{"formula": "V2SnO6", "sg": "P-31m", "case": "(11-20) surface, 7.3 Å film", "xc": "GGA-PBEsol", "magnetic moment per atom [μB/atom]": 0.00}
{"formula": "CGe3(1 0 0) surface", "sg": "Imm2, No. 44", "case": "film 9.3 angstroms in thickness", "xc": "HSE", "calculated band gap Eg [eV]": 0.00}
{"formula": "SrCaGa2", "case": "(010) film, about 8 Å thick (on the ordered crystal's own axes)", "xc": "GGA-PBEsol", "N(E) within ~0.2 eV of EF [states/eV per atom]": 0.645}
{"formula": "C3Cr2N5Ti6", "sg": "P1, No. 1", "xc": "LDA", "N(E) within ~0.4 eV of EF [states/eV per atom]": 0.378, "spin polarization near the Fermi level [%]": 1.98, "maximum site-projected spin moment [μ_B]": 1.933}
{"formula": "Ca2NiZn7", "sg": "C222, No. 21", "case": "Au_Zn (site 2 of 5), substituted fraction x = 1/21", "xc": "r²SCAN", "remark": "doubtful", "ΔE_sub [eV]": -0.51}
{"formula": "Au8Ir(1 1 0) surface", "sg": "I4/mmm, No. 139", "case": "film 6.1 angstroms in thickness", "xc": "HSE", "WF [eV]": 4.95}
{"formula": "Cd4Se2SnTe3", "sg": "C2, No. 5", "xc": "PET-OMAD-S (machine-learned potential)", "cell volume per atom [Å^3/atom]": 25.8}
{"formula": "AgAuMgSr(11-20) surface", "sg": "R3m, No. 160", "case": "film 9.4 angstroms in thickness", "xc": "r²SCAN", "N(E) within ~0.2 eV of EF [states/eV per atom]": 0.440}
{"formula": "Pd4Ag", "sg": "Immm", "case": "(001) surface, 6.9 Å film", "xc": "N12", "remark": "doubtful: it includes the strain energy of another functional's geometry", "specific surface energy [J m⁻²]": 1.75}
{"formula": "CaRhSi(1 0 0) surface", "sg": "P4/nmm, No. 129", "case": "film 6.1 angstroms in thickness", "xc": "HISS", "remark": "doubtful", "N(E) within ~0.2 eV of EF [states/eV per atom]": 0.557}
{"formula": "As2LaNi(1 0 0) surface", "sg": "P4/nmm, No. 129", "case": "film 4.0 angstroms in thickness", "xc": "mBEEF", "remark": "doubtful: it includes the strain energy of another functional's geometry", "specific surface energy [J m⁻²]": 0.71}
{"formula": "FeN2", "sg": "Pnnm", "xc": "LDA", "cell volume per atom [Å^3/atom]": 7.2}
{"formula": "1T-chromium ditelluride", "sg": "P-3m1, No. 164", "case": "2D sheet, 3-layer", "xc": "GGA-PBEsol", "magnetic moment per atom [μB/atom]": 0.81}
{"formula": "Ba4BiI5(1 0 0) surface", "sg": "Immm, No. 71", "case": "film 5.2 angstroms in thickness", "xc": "r2SCAN+SOC", "remark": "doubtful: it includes the strain energy of another functional's geometry", "specific surface energy [J m⁻²]": 0.29}
{"formula": "Th2S3-type titanium(III) oxide", "sg": "Pnma, No. 62", "case": "Hf_Ti (site 2 of 2), 4.17% Hf doping", "xc": "r2SCAN50+SOC", "remark": "doubtful", "calculated largest spacing between adjacent energy levels near the Fermi level [eV]": 3.294, "calculated energy gap between occupied and unoccupied states [eV]": 3.294, "experiment": "undoped Ti2O3 (R-3c): band gap = 0.1 eV"}
{"formula": "H6PtSr2(1 1 0) surface", "sg": "Cmce, No. 64", "case": "film 7.7 angstroms in thickness", "xc": "GGA-PBEsol", "specific surface energy [J m⁻²]": 0.68}